DFT-HSE06 predicts that the (10-10) facet of Pd2Sn (P-62m) (12.8 Å thick layer) has a work function φ of 4.6 eV.
DFT-HSE06 gives the (10-10) surface of Mg3Y3CuSi2 (P-62m) (6.2 Å film) a work function φ of 3.1 eV.